Cs₄Hg₃ZnIn₄Te₁₂ (space group C2/c, monoclinic) | DFT (r2SCAN) | density 5.41 g/cm³ | energy above competing phases -2 meV/atom | cohesive energy 2.49 eV/atom
cobalt digermanide (space group Fm3̄m, cubic) | DFT (r2SCAN) | density 7.72 g/cm³ | energy above competing phases 62 meV/atom | cohesive energy 4.16 eV/atom | states at Fermi level 0.42 per eV per atom [experiment: CoGe2 (face-centered orthorhombic): density = 7.5 g/cm³]
SrMn(CO₃)₂ (space group P3̄1c, trigonal) | r²SCAN+U | density 3.58 g/cm³ | energy above competing phases 21 meV/atom
Tl₂SnBr₆ (space group Fm3̄m, cubic) | DFT (r2SCAN) | density 5.69 g/cm³ | energy above competing phases 9 meV/atom | cohesive energy 2.60 eV/atom
Li₂LaScCd₂Sb₂As₂ (space group P3̄m1, trigonal) | DFT (PBEsol) | density 5.68 g/cm³
2H-AuAlO₂ (space group P6₃/mmc, hexagonal) | DFT (r2SCAN) | density 9.55 g/cm³ | energy above competing phases 15 meV/atom | cohesive energy 5.26 eV/atom
Na₂BiTi₂NbO₃F₁₂ (space group Cc, monoclinic) | r²SCANh | density 3.93 g/cm³
Rb₈Au₂O (space group Cmmm, orthorhombic) | DFT (r2SCAN) | density 3.19 g/cm³ | cohesive energy 1.84 eV/atom | states at Fermi level 0.302 per eV per atom
GeSiB₅ (space group Cm, monoclinic) | r²SCAN+rVV10 | density 3.42 g/cm³ | energy above competing phases 32 meV/atom | cohesive energy 5.77 eV/atom
LuSc₃Se₄ (space group Pm3̄m, cubic) | DFT (r2SCAN) | density 6.22 g/cm³ | energy above competing phases 37 meV/atom | cohesive energy 5.11 eV/atom | states at Fermi level 0.58 per eV per atom
PtSnO₄ (space group I4₁md, tetragonal) | DFT (r2SCAN) | density 9.10 g/cm³ | cohesive energy 4.61 eV/atom
lithium cyanamide (space group R3̄, rhombohedral) | DFT (r2SCAN) | density 1.30 g/cm³ | energy above competing phases 101 meV/atom | cohesive energy 4.73 eV/atom [experiment: Li2CN2 (tetragonal, I4/mmm): density = 1.51 g/cm³]